Computed values

| crystal | symmetry | case | method | remark | ΔE_f [eV] |
|---|---|---|---|---|---|
| ilmenite lithium niobate | - | neutral H at an interstitial site (H_i), pure-element reservoirs, 40-atom supercell | DFT-PBE | doubtful: it includes the strain energy of another functional's geometry | 1.29 |
| zinc-blende gallium arsenide | F-43m, cubic | neutral Ga monovacancy (V_Ga), 32-atom host supercell, Ga-rich regime | DFT (LDA) | doubtful: it includes the strain energy of another functional's geometry | 3.68 |
| Zn3Cd2S3Te2 | R3m, rhombohedral | neutral S monovacancy (V_S) (site 2 of 3), pure-element reservoirs, 30-atom supercell | DFT-r2SCAN | - | 3.41 |
| Ga5P2As3 | I-4m2, tetragonal | neutral Ga monovacancy (V_Ga) (next to 4 P), pure-element reservoirs, 30-atom supercell | MACE-MPA-0 (machine-learned potential) | - | 3.09 |
| Al3PAsSb | P3m1, trigonal | neutral Sb monovacancy (V_Sb), pure-element reservoirs, 24-atom supercell | DFT-PBEsol | doubtful | 2.72 |
| GeSiN2O | Cm | neutral Ge vacancy, 30-atom cell, from the pure elements | MACE-MPA-0+D3(BJ) (machine-learned potential) | - | 9.14 |
| GeSi2 | C2/m, monoclinic | neutral Si monovacancy (V_Si) (site 2 of 4), 36-atom host supercell, Si-rich regime | MACE-MPA-0 (machine-learned potential) | - | 2.19 |
| Ga3InGeO8 | P1, triclinic | neutral O self-interstitial (O_i), pure-element reservoirs, 26-atom supercell | DFT-PBE | doubtful: it includes the strain energy of another functional's geometry | 1.94 |